{"compound": "Ba2OSc2Sn2", "space_group": "No. 139", "method": "LDA", "C44 [GPa]": 19.07, "Voigt-Reuss-Hill Poisson ratio ν_VRH": 0.239, "aggregate compressional wave velocity V_P [km/s]": 3.940, "aggregate shear-wave velocity V_S [km/s]": 2.306, "Θ_D (elastic) [K]": 257.7}
{"compound": "LuO4Sb", "space_group": "No. 13", "method": "HSE", "calculated band-gap energy [eV]": 4.09}
{"compound": "AgCo4Ni3", "space_group": "No. 10", "method": "MACE-MPA-0 (machine-learned potential)", "formation energy from the elements [eV per atom]": 0.18}
{"compound": "FeIr3", "space_group": "Pm-3m", "system": "+0.8% uniaxial strain along [001]", "method": "LDA", "DOS near E_F (about ±0.4 eV) [states/eV per atom]": 1.114, "largest local magnetic moment (spin contribution) [μB]": 2.146}
{"compound": "AlSc2Zn", "space_group": "No. 123", "method": "GGA-PBEsol", "aggregate shear-wave velocity V_S [km/s]": 3.435, "Θ_D (elastic) [K]": 430.4}
{"compound": "S6TaW2", "space_group": "No. 8", "system": "uniaxial strain ε = +1.6% along [010]", "method": "rev-vdW-DF2", "cell volume per atom [Å^3/atom]": 18.4}
{"compound": "Ca3Ti2O7", "space_group": "Cmc21", "system": "+1.5% biaxial strain in the (001) plane, other dimensions held", "method": "PET-OMAD-S (machine-learned potential)", "total energy per atom referenced to zero strain [meV atom⁻¹]": 5.675, "average in-plane stress (tensile positive) [GPa]": 4.947}
{"compound": "GePb3Se4", "space_group": "No. 166", "method": "GGA-PBEsol", "formation energy from the elements [eV per atom]": -0.45}
{"compound": "CdPb3Se4", "space_group": "No. 38", "system": "P = 4 GPa", "method": "HSE", "calculated direct band gap [eV]": 1.071, "median optical transition energy [eV]": 3.266}
{"compound": "KO3Ru", "space_group": "No. 14", "system": "-0.5% biaxial strain parallel to (001)", "method": "B1WC", "net spin moment [μ_B/atom]": 0.20}
{"compound": "Ta4CdC3", "space_group": "P63/mmc", "method": "PET-OMAD-S (machine-learned potential)", "remark": "without LO-TO splitting", "highest optical phonon frequency at Γ [cm^-1]": 703}
{"compound": "Ir3LaNi2", "space_group": "No. 191", "method": "MACE-MPA-0 (machine-learned potential)", "lowest q = 0 optical phonon frequency ν_opt (minus sign if imaginary) [cm^-1]": 70.84}
{"compound": "OSe", "space_group": "No. 40", "method": "rev-vdW-DF2", "average electron effective mass [m_0]": 0.26}
{"compound": "O3Se", "space_group": "No. 114", "system": "P = 2 GPa", "method": "rev-vdW-DF2", "calculated direct band gap [eV]": 2.155}
{"compound": "InO6Sn2Ta", "space_group": "No. 225", "method": "HSE", "remark": "doubtful: it includes the strain energy of another functional's geometry", "formation energy from the elements [eV per atom]": -1.72}
{"compound": "Ta2Mo5", "space_group": "I4/mmm", "method": "GGA-PBEsol", "DOS near E_F (about ±0.2 eV) [states/eV per atom]": 0.505, "Voigt–Reuss–Hill shear modulus [GPa]": 113.4, "modulus of elasticity (Hill average) [GPa]": 297.3, "C11 [GPa]": 455.4, "C12 [GPa]": 165.5, "C13 [GPa]": 164.8}